First-principles data

gas-phase ligand-exchange reaction HfI<sub>4</sub> + SiH<sub>2</sub>Cl<sub>2</sub> → HfHI<sub>3</sub> + SiHCl<sub>2</sub>I by ωB97X-D3(BJ) => activation entropy at 298 K and 1 bar relative to the separated reactants on the singlet surface -174.1 J/(mol K), ΔZPVE from the separated reactants to the singlet TS 3.2 kJ/mol
gas-phase formation of GaH<sub>2</sub>(CH<sub>3</sub>) and CH<sub>4</sub> from GaH(CH<sub>3</sub>)<sub>2</sub> and H<sub>2</sub> by protonolysis by ωB97X-D3(BJ) => activation entropy at 298 K and 1 bar relative to the separated reactants on the singlet surface -115.4 J/(mol K), ΔZPVE from the separated reactants to the singlet TS 13.1 kJ/mol
gas-phase ligand-exchange reaction WH<sub>3</sub>F<sub>3</sub> + SiH<sub>4</sub> → WH<sub>4</sub>F<sub>2</sub> + SiH<sub>3</sub>F by ωB97X-D3(BJ) => activation entropy at 298 K and 1 bar relative to the separated reactants on the singlet surface -151.9 J/(mol K), ΔZPVE from the separated reactants to the singlet TS 8.1 kJ/mol
gas-phase protolysis Ti(CH3)2Cp2 + HCl → Ti(CH3)2CpCl + CpH by ωB97X-D3(BJ) => activation entropy at 298 K and 1 bar relative to the separated reactants on the singlet surface -137.6 J/(mol K), ΔZPVE from the separated reactants to the singlet TS 4.7 kJ/mol
gas-phase formation of WOCl<sub>2</sub>I<sub>2</sub> and HCl from WOCl<sub>3</sub>I and HI by protonolysis by ωB97X-D3(BJ) => activation entropy at 298 K and 1 bar relative to the separated reactants on the singlet surface -157.5 J/(mol K), ΔZPVE from the separated reactants to the singlet TS -0.7 kJ/mol
gas-phase reaction Hf(MeCp)2(CH3)2 + Si(OH)(NH2)3 → Hf(OSi(NH2)3)(MeCp)2(CH3) + CH4, second reactant: a molecular model of a silanol on nitride; surface modeled: silicon nitride by ωB97X-D3(BJ) => activation entropy at 298 K and 1 bar relative to the separated reactants on the singlet surface -219.9 J/(mol K), ΔZPVE from the separated reactants to the singlet TS 3.1 kJ/mol